Simulation summary

InGaP₂ (112̄0) (space group P3m1, No. 156), 10.0-Å-thick slab
functional: LAK
electron affinity χ: 3.7 eV

CdZnO2 (space group P3m1), (11-20) surface, 5.1 Å film
functional: r2SCAN
remark: doubtful: it includes the strain energy of another functional's geometry
surface energy per unit area: 0.9 J m-2